Simulation summary

We ran r²SCAN+rVV10 on a surface N atom (bonded to 3 H and Al; donating an H bond to F, donating an H bond to N; 0.1 Å above the adsorbate-free surface's top heavy atom) beside the adsorbed product of the step N-H* + WF6 → N-WF5* + HF on NH2/H-terminated AlN(10-10) (one NH2 on each top-layer Al, one H on each top-layer N) (θ = 1.08 nm⁻²) (remark: the product may have lower forms) and found that its shortest N–H bond is 1.02 Å, its d_max(N–H) is 1.06 Å, its length of the N–Al bond is 1.93 Å, its donated H-bond length (H···F) is 1.82 Å and its donated H-bond length (H···N) is 1.80 Å.